Computed values

At the PBEsol level, YNbN2(010) [Pnma] (8.1 Å thick film) shows a computed band gap of 0.00 eV. According to HSE06, MgBeSnPbP4 [I-4] has a computed band gap of 1.36 eV. At the PBEsol level, η-AuSn4 [Ccce] shows a computed band gap of 0.00 eV. According to HSE12, ordered GaP0.2Sb0.8(010) [Imm2] (10.6 Å thick film) has a computed band gap of 1.34 eV.